Simulation summary

Within r²SCAN, NiB8 in P-1 is found to have a heat of formation of 0.00 eV per atom.

triclinic Al₂TaO₅ (aluminum tantalum oxide) in #1 was studied in r²SCAN, where its calculated direct gap E_g^dir equals 1.89 eV.

monoclinic MoMn₄C₂ (molybdenum manganese carbide) in #15 was studied in r²SCAN, where its elastic shear modulus equals 75 GPa and its modulus of elasticity in tension equals 193 GPa.

Within r²SCAN, monoclinic AlScCaSiO₆ in #14 is found to have an elastic shear modulus of 66 GPa and a modulus of elasticity in tension of 167 GPa.

monoclinic TaMoO (tantalum molybdenum oxide) in #5 was studied in r²SCAN, where its atomic volume equals 14.2 Å^3/atom.

Within r2SCAN+rVV10, monoclinic Mn₂VS₄ (manganese vanadium sulfide) in #11 is found to have a magnetic moment per atom of 0.00 Bohr magnetons per atom.

Within r²SCAN, monoclinic Ca₃CTe in #12 is found to have a heat of formation of -0.69 eV per atom.

monoclinic KNi₂O₄ (potassium nickel oxide) in #11 was studied in r2SCANh, where its atomic volume equals 12.3 Å^3/atom.